{"formula": "Na8SF6", "sg": "R-3", "case": "on the lattice of Ag8SF6", "xc": "GGA-PBEsol", "calculated bandgap [eV]": 2.87}
{"formula": "hexagonal Al₅Si", "sg": "P6̄2m", "xc": "PET-MAD-S 1.6 (machine-learned potential)", "cell volume per atom [Å³/atom]": 15.6}
{"formula": "tetragonal ordered Mg₀.₅Zn₀.₅Lu", "sg": "P4/mmm", "case": "in the MgLa₂Zn lattice", "xc": "GGA-PBEsol", "lowest zone-center optical phonon frequency (negative if imaginary) [cm^-1]": 57.58, "e-ph resistivity at 300 K (I ∥ ab) [μΩ cm]": 44.77, "e-ph resistivity at 300 K (I ∥ c) [μΩ cm]": 43.04, "EPC constant λ": 0.532, "electronic mean free path at T = 300 K [nm]": 3.664}
{"formula": "monoclinic WMgO₄", "sg": "C2/c", "xc": "rVV10", "remark": "doubtful", "directionally averaged hole effective mass (harmonic mean) [m0]": 1.457}
{"formula": "orthorhombic ordered AlP₀.₂₅As₀.₇₅", "sg": "Pmm2", "xc": "AM05", "remark": "doubtful", "directionally averaged hole effective mass (harmonic mean) [m0]": 0.284}
{"formula": "Ca2PdInN", "sg": "P4/mmm", "xc": "HSE06", "compression modulus [GPa]": 70}
{"formula": "Li2ZnGeS4", "sg": "I-42m", "xc": "r2SCAN-L", "remark": "doubtful", "directionally averaged hole effective mass (harmonic mean) [m0]": 1.466}
{"formula": "tetragonal Cr₅W₃", "sg": "P4/mmm", "xc": "HSE06", "calculated bandgap [eV]": 0.00}
{"formula": "BaZnTiSe4", "sg": "P4/nbm", "xc": "GGA-PBEsol", "effective mass of electrons [m0]": 1.13}
{"formula": "trigonal RhLiAg₂H₆", "sg": "P3̄m1", "xc": "optB88-vdW", "ΔEf [eV/atom]": -0.02}
{"formula": "tetragonal IrMnTiHf", "sg": "P4mm", "xc": "MACE-MPA-0 (machine-learned potential)", "elastic tensor component C44 [GPa]": 75.88, "Poisson's ratio (Hill)": 0.303, "longitudinal sound speed in the polycrystalline material [km/s]": 4.608, "polycrystalline transverse sound velocity [km/s]": 2.449, "θD^el [K]": 329.0}
{"formula": "orthorhombic Zn₂Sc", "sg": "Imma", "case": "in the TmZn₂ lattice", "xc": "HSE06", "calculated bandgap [eV]": 0.00}
{"formula": "FeRhCu4", "sg": "Amm2", "xc": "MACE-MPA-0 (machine-learned potential)", "remark": "without LO-TO splitting", "highest Γ-point phonon frequency [cm^-1]": 231}
{"formula": "trigonal Ga₃InTe₂S₂", "sg": "P3m1", "xc": "LDA", "cell volume per atom [Å³/atom]": 25.5}
{"formula": "ZnO", "sg": "R3m", "xc": "HSEsol", "calculated bandgap [eV]": 2.40, "experiment": "ZnO (P63mc): band gap 3.3 eV (298 K)"}
{"formula": "rhombohedral ordered In₀.₄Al₀.₆N", "sg": "R3m", "xc": "r²SCAN", "remark": "without LO-TO splitting", "highest Γ-point phonon frequency [cm^-1]": 847}